Calculated properties

HfTiWPd (P4mm), on the lattice of HfTiNbPd by MS2 => computed energy gap 0.0 eV